| Formula | Symmetry | Case | Functional | Remark | Result |
|---|---|---|---|---|---|
| In-Ga-O in the amorphous phase (In:Ga at. ratio 1:2) | - | O atom (bonded to 2 In and 1 Ga; 2.88 Å from the defect) at an O vacancy (charge 0; the missing O was bonded to 2 In and 1 Ga; nearest metals In at 1.6 Å, Ga at 1.8 Å, In at 2.7 Å, Ga at 3.0 Å and Ga at 3.3 Å) | HSE06 on r²SCAN geometries | such values missed their lab check; a learned potential made the glass | quadrupole coupling C_Q of ¹⁷O 6.08 MHz |
| In-Ga-O in the amorphous phase (In:Ga at. ratio 1:5) | - | In atom (neighbours O at 2.11, 2.14, 2.16 and 2.19 Å; H at 2.33 Å; nearest metal Ga at 2.85 Å; 2.17 Å from the defect) with the most spin in its sphere at an O vacancy with one H 2.8 Å away (charge 0; as H on metal; the missing O was bonded to 1 In and 2 Ga; the metals nearest to the vacant site are Ga at 2.1 Å, In at 2.2 Å, Ga at 2.6 Å, In at 2.8 Å and Ga at 3.2 Å) | HSE06 on r²SCAN geometries | a learned potential made the glass; this form is never the stable one in HSE06 | net s spin on the atom (in its PAW sphere) 0.165 electrons; net p spin on the atom (in its PAW sphere) 0.068 electrons; net d spin on the atom (in its PAW sphere) 0.012 electrons |
| corundum (aluminium oxide) | - | Cl_{O}–Y_{Al} complex, charge +2, spin 1/2, about C1 symmetry, nucleus: Al with 5 O at 1.78 to 2.02 Å, 2.37 Å from the atom with the most spin | HSE06 | the isotropic part lacks core polarization | isotropic ²⁷Al hyperfine coupling a -15.0 MHz; axial ²⁷Al hyperfine coupling b (A∥ = a + 2b) 0.37 MHz |
| a 6-atom Rh cluster on bare monoclinic ZrO2(-111) | - | unreacted with the surface | r²SCAN+rVV10 | this method missed its lab check | energy of the heaped or upright form less the flat-lying form -1.14 eV |
| isolated Rh atom dissolved in bond-switching-generated amorphous SiO2 of standard density | - | mean of per-cell minimum-energy sites | r²SCAN+rVV10 on r²SCAN geometries | not checked against measurements; the glass is a bond-switching model; inside a band | transition level above valence band (+3/+2) -1.57 eV |
| gaseous Al(allyl)2 | - | name: bis(allyl)aluminium | G0W0@ωB97X-D3(BJ)//ωB97X-D3(BJ) | not checked against measurements | binding energy of occupied level 7 (counted from the highest, with levels of like energy grouped) 12.9 eV; binding energy of occupied level 8 (counted from the highest, with levels of like energy grouped) 13.2 eV; binding energy of occupied level 9 (counted from the highest, with levels of like energy grouped) 13.5 eV; binding energy of occupied level 10 (counted from the highest, with levels of like energy grouped) 13.8 eV; binding energy of occupied level 11 (counted from the highest, with levels of like energy grouped) 14.1 eV; binding energy of occupied level 12 (counted from the highest, with levels of like energy grouped) 14.4 eV |
| 4H-silicon carbide | - | vanadium dopant on a silicon site paired with interstitial carbon, 4H polytype, charge +3, Cs symmetry, local vibrational mode: the highest of 4, an asymmetric C-C-C stretch | r2SCAN | - | harmonic wavenumber 1394 cm-1; harmonic wavenumber (¹³C in place of ¹²C at the defect's C) 1358 cm-1; harmonic wavenumber (¹³C in place of ¹²C at a C 1.41 Å from the defect's C) 1383 cm-1 |
| bare (100) surface of MgO | - | ordered monolayer of the alcohol C4H10O (R-OH → RO* + H*, R = butyl, H* on a surface anion), 4.55 molecules per square nanometre, with 2 in the computational cell | rev-vdW-DF2 | protons moved, so the layer isn't quite the equation's product | number of gauche bonds in the tails 0 per cell; mean number of bonds to the surface 1 per molecule; mean bond length from the molecule's O to the surface's Mg 2.08 Å |
| TaN (tantalum mononitride) | No. 187 | zinc diffusing by the vacancy mechanism, N-site substitutional–vacancy pair, vacancy also on the N site | r2SCAN | not checked against measurements; activation energies built on it missed their lab check | migration barrier (within the (001) plane) 3.72 eV; upper bound on the migration barrier (in all three dimensions) 5.76 eV; top of the highest hop in which the guest moves (above the lowest guest-vacancy pair) 1.12 eV |
| CHCHCCH(O)CH2CH2CCH adsorbed on Rh(100) | - | - | RPBE//rev-vdW-DF2 | the same calculation in rev-vdW-DF2 missed its lab check | formation energy (against CH4(g), H2O(g) and H2(g)) 9.72 eV |
| single hydrogen atom on a suspended graphene membrane with one six-membered ring removed and the 6 pore-rim atoms replaced by oxygen | - | at its landing site | rev-vdW-DF2 on r²SCAN+rVV10 geometries | - | net spin moment 1 μB |
| Hf0.5Zr0.5O2/SiO2 on Si(001) | - | O atom (bonded to 1 Si at 1.63 Å and 1 Zr at 1.94 Å with an angle of 130°; 3.1 Å from the defect's centre; 2.2 Å into the amorphous SiO2 from the SiO2/Hf0.5Zr0.5O2 interface nearest the channel's lower face) at interstitial H (charge -1; 2.5 Å into the amorphous SiO2 from the SiO2/Hf0.5Zr0.5O2 interface nearest the channel's lower face) in a stack | PBEsol ΔSCF on HSE06 geometries | atoms' shifts narrowly missed their lab check; one small model of the interface; atoms move off their sites; a final state kept from drawing electrons into an empty level | core-level O 1s binding-energy shift (relative to the mean line inside the amorphous SiO2 on the channel's upper face without the defect) -1.38 eV; initial-state part of the O 1s shift (relative to the mean line inside the amorphous SiO2 on the channel's upper face without the defect) -0.57 eV; final-state (screening) part of the O 1s shift (relative to the mean line inside the amorphous SiO2 on the channel's upper face without the defect) -0.81 eV |
| MgZn3Se4 | No. 215 | Sn_{Se}, chemically ordered alloy | DD-RSH-CAM | - | emission width at 300 K (electron capture at charge +1) 0.39 eV |
| the reaction CHOH* → COH* + H* on Si-terminated ZrSi2(021) (axes c < a < b) | - | - | harmonic transition-state theory on r²SCAN+rVV10//rev-vdW-DF2 | the same calculation in rev-vdW-DF2 missed its lab check on barriers | log10 of the forward rate constant in s⁻¹ (200 °C) 3.0; log10 of the forward rate constant in s⁻¹ (300 °C) 4.8; log10 of the forward rate constant in s⁻¹ (400 °C) 6.1; log10 of the backward rate constant in s⁻¹ (300 °C, per site at unit coverages) 3.5 |
| Y at the coincidence-site-lattice (CSL) interface of Cu(111) and trigonal Ta2N(0001) with Ta termination | - | solute coverage 1 atom per 0.72 nm², 13:9 coincidence cell, 13.9° rotation, Ta2N strained -1.2% and -1.2% | PBEsol | the same calculation in r2SCAN missed its lab check; an idealized interface, with no sites tried inside the Ta2N; the conductor would break within itself first | Rice-Wang change in the work of separation per solute atom (negative if embrittling) (solute on the Cu fracture surface) -1.30 eV |
| CH2C(O)CCHC + O → CHC(O)CCHC + OH reaction with all species adsorbed on Ir(100) | - | - | optB88-vdW//rev-vdW-DF2 | the same calculation in rev-vdW-DF2 missed its lab check; a lower path, on which other bonds change too, may exist | activation barrier from the separately adsorbed reactants 1.11 eV |
| Mo2C (dimolybdenum carbide) | No. 60 | Zr_{Mo}, chemical potentials bounded by the elemental phases or spontaneous vacancy formation, competing compounds not considered | PBEsol on r²SCAN geometries | not checked against measurements | solution energy (Mo-rich, Zr from bulk Zr) -0.78 eV; solution energy (C-rich, Zr from bulk Zr) -1.09 eV |
| (-111) face of monoclinic-phase HfO2 hydroxylated to 2.3 terminal and 2.3 bridging OH nm⁻² with 2.3 coadsorbed H2O nm⁻² | - | surface Hf atom (bonded to 6 O, and to N of the adsorbate; 1.9 Å below the adsorbate-free surface's top heavy atom) beside reacted Sn(NMe2)4 (turned into C8H25N4Sn (with H from the slab, on Hf and O)), surface coverage 0.76 nm⁻² | HSE06 ΔSCF on r²SCAN+rVV10 geometries | its lab check passed, but had no case like this; other products may be lower; less sure for a transition metal in a compound | core-level Hf 4f7/2 binding-energy shift (relative to the substrate's own line) 0.11 eV |
| Mo2N (dimolybdenum nitride) | No. 141 | Re_{Mo} | PBEsol on r²SCAN geometries | not checked against measurements; the host's order may not be its lowest; the perfect host can distort, which makes this less sure; may not be converged with the cell's size | solution energy (against bulk Re and bulk Mo) 0.74 eV |
| unsupported 6-cation-layer (010) slab cleaved from ferroelectric o-Hf0.5Zr0.5O2 (Pca21) | - | polar axis c, Hf and Zr in alternate planes, 2×1 cell, bare, doped with 1 Ti for Hf per 53 Å² cell, dopants in the outermost cation layer | one-shot HSE06 on r²SCAN+rVV10 orbitals and geometries | not checked against measurements; the k-mesh can miss a band edge | ionisation energy (face near the dopants) 8.67 eV; ionisation energy (far face) 8.84 eV; electron affinity (face near the dopants) 3.27 eV; electron affinity (far face) 3.45 eV; theoretical band gap (counting any surface states) 5.40 eV |
| Ni(CH2CHCH2)Cp adsorbed on Ni/Si-terminated NiSi(111) precovered with 1.7 CH2CHCH2 per nm² | - | 1.16 nm² cell | r²SCAN+rVV10//rev-vdW-DF2 | the same calculation in rev-vdW-DF2 missed its lab check on clean surfaces; it binds differently on the clean surface | change in adsorption energy from the clean surface (positive if weaker) 0.12 eV |
| Zn_i point defect near the interface of a-Al2O3 on a-InGaZn4O7 | - | 5.5 Å into the amorphous Al2O3 from interface 1, bonded to 4 O at charge +2 | r2SCAN | one site in one model; shallow levels aren't counted; includes a wider rearrangement of the stack; the defect moves or rebonds away from this site | stable charge across the gap of amorphous InGaZn4O7 2 e |
| amorphous In-Ga oxide (In:Ga = 2:1) | - | O atom (neighbours Ga at 1.98 Å (which has 5 O), In at 2.14 Å (5 O), In at 2.18 Å (6 O), In at 2.27 Å (6 O)), defect-free, quenched sample 8, 1 eV broadening, energy scale calibrated to ZnO's measured peak | r²SCAN with half a core hole | such values missed their lab check; a learned potential made the glass | onset of the O K-edge absorption (where the cross-section reaches 0.25 Mb) 531.75 eV; centroid of the O K-edge absorption (over 528 to 548 eV) 538.76 eV; peak energy of the O K-edge absorption (1st of 4 peaks) 533.4 eV; peak energy of the O K-edge absorption (2nd of 4 peaks) 537.3 eV; peak energy of the O K-edge absorption (3rd of 4 peaks) 540.2 eV; peak energy of the O K-edge absorption (4th of 4 peaks) 546.8 eV |
| the (10-13)[1-210] symmetric tilt grain boundary in hcp Ru | - | pulled along its normal at 0 K with the lateral lattice held, 44-site bicrystal 2.7 Å across at its narrowest with boundaries 13 Å apart, 450 eV cutoff | r2SCAN | - | mean lateral stress (at the highest normal stress, tension positive) 16.4 GPa; shear stress on the boundary plane (at the highest normal stress) 0.0 GPa |